DFT results

Within r²SCAN+rVV10, the band of the antisymmetric Si-H stretch of SiH3 bonded to Ge (2 modes per cell) at the reacting site after the step SiH4(g) → SiH3* + H* (at neighbouring atoms of two dimers in one row (bare Ge and bare Ge)) on bare silicon (001) surface with a 2×1 reconstruction (2.4 nm² cell) (remark: the product may have lower forms) is found to have a harmonic wavenumber of the band's lowest mode of 2224 cm-1 and a harmonic wavenumber of the band's highest mode of 2232 cm-1.